Calculated properties

gaseous Co(CO)2(NO)(PH3)⁻, doublet, anion of: dicarbonyl(nitrosyl)(phosphine)cobalt | ωB97X-D3(BJ) | Hirshfeld spin population on the nitrosyl ligand 1.29 | Hirshfeld ρ_spin(PH₃) 0.05
gaseous Co(CO)(NO)(SMe2)⁻, doublet, anion of: carbonyl(dimethyl sulfide)(nitrosyl)cobalt | ωB97X-D3(BJ) | Hirshfeld spin population on the nitrosyl ligand 1.47 | Hirshfeld spin population on the dimethyl sulfide ligand 0.05